Calculated properties

SiH2(NMe2)2 adsorbed on bare Rh(111), coverage 1.01 per nm², intact / vdW-DF2 (remark: the same calculation in r2SCAN+rVV10 missed its lab check; at best metastable, as a reacted form is lower in r2SCAN+rVV10) / ΔE_ads (negative means binding): -0.79 eV
GaEt3 adsorbed on Si(111), with one H on each top Si atom, undissociated, 0.87 molecules/nm² / ωB97M-V//r2SCAN+rVV10 (remark: not checked against measurements) / ΔE_ads (negative means binding): -0.64 eV
MeCHO adsorbed on amorphous HfO2 with 6.7 OH per nm², undissociated, 0.84 molecules/nm² / RPBE-D3//r2SCAN+rVV10 (remark: not checked against measurements; one small patch, and a learned potential made the glass; a bond of the surface opens) / ΔE_ads (negative means binding): -0.79 eV
TaI5 adsorbed on α-cristobalite SiO2(101) with 4.9 single silanols per nm², coverage 0.61 per nm², intact / ωB97M-V//r2SCAN+rVV10 (remark: the same calculation in r2SCAN+rVV10 missed its lab check) / ΔE_ads (negative means binding): -1.26 eV
SiH4 adsorbed on chlorinated rutile TiO2(110) with 2.6 terminal and 2.6 bridging Cl per nm², undissociated, 0.87 molecules/nm² / RPA@PBEsol//r2SCAN+rVV10 (remark: not checked against measurements; depends on the slab's thickness; at best metastable, as a reacted form is lower in r2SCAN+rVV10) / ΔE_ads (negative means binding): -0.43 eV
In(acac)3 adsorbed on bare wurtzite ZnO(10-10), coverage 0.54 per nm², intact / rev-vdW-DF2//r2SCAN+rVV10 (remark: not checked against measurements; partly dissociated, with a bond stretched by over 18%) / ΔE_ads (negative means binding): -3.39 eV
ZnEt2 adsorbed on Si0.5Ge0.5(100), with OH on each dimer's Si and H on its Ge, on alternate sides of the row, undissociated, 0.82 molecules/nm² / ωB97M-V//r2SCAN+rVV10 (remark: not checked against measurements; one random arrangement of the alloy; at best metastable, as a reacted form is lower in r2SCAN+rVV10) / ΔE_ads (negative means binding): -0.84 eV
B2H6 on am-Al2O3 with a surface OH concentration of 7.2×10¹⁴ cm⁻², undissociated, 0.90 molecules/nm² / rev-vdW-DF2//r2SCAN+rVV10 (remark: not checked against measurements; one small patch, and a learned potential made the glass; the surface is metastable, as it has a lower form; at best metastable, as a reacted form is lower in r2SCAN+rVV10) / ΔE_ads (negative means binding): -0.45 eV
H2O adsorbed on Cl-terminated Ge(100)-(2×1) with one Cl per dimer atom, undissociated, 0.78 molecules/nm² / HSE06-D3//r2SCAN+rVV10 (remark: not checked against measurements) / ΔE_ads (negative means binding): -0.50 eV
HF adsorbed on monolayer WS2 (freestanding), undissociated, 0.72 molecules/nm² / r2SCAN+rVV10 (remark: not checked against measurements) / ΔE_ads (negative means binding): -0.15 eV
CH4(ads) on CoAl(110) with Al/Co termination / RPBE//rev-vdW-DF2 (remark: the same calculation in rev-vdW-DF2 missed its lab check) / binding energy to the surface (negative if bound): 0.05 eV
NMe3 adsorbed on bare cubic TaN(100), distorted, undissociated, 0.65 molecules/nm² / vdW-DF2 (remark: the same calculation in r2SCAN+rVV10 missed its lab check; the thin slab distorts; the surface is metastable, as it has a lower form) / ΔE_ads (negative means binding): -1.00 eV